Calculated properties

| formula | space group | method | result | measured |
|---|---|---|---|---|
| HgSO₄·H₂O | Pna2₁ | DFT-HSE06 | calculated band gap 3.84 eV | - |
| CsTe2S4 | P1 | DFT-r2SCAN | calculated band gap 1.76 eV | - |
| rock-salt GeSe | Fm-3m | DFT-r2SCAN | shear modulus G 50 GPa; Young's modulus E 118 GPa | - |
| AlTi₄N₃ | P6₃/mmc | r2SCAN+DMFT at 600 K, paramagnetic | DMFT mass enhancement 1/Z 1.17; DMFT-calculated electronic gap of the paramagnet 0.0 eV | band gap 0 eV (a metal, no gap) |
| Cs2Cu3NiF10 | P-1 | r2SCAN+U | shear modulus G 17 GPa; Young's modulus E 46 GPa | - |
| In₃Se | R3̄m | r2SCAN+rVV10 | incompressibility 43 GPa | - |
| Zr5CuSn3 | P63/mcm | DFT-r2SCAN | shear modulus G 69 GPa; Young's modulus E 173 GPa | - |
| Mg₂Rh | I4/mmm | the learned potential PET-MAD | MLIP energy relative to the mixture of competing phases of other compositions -20 meV/atom; P_MLIP (DFT cell) -1.3 GPa | - |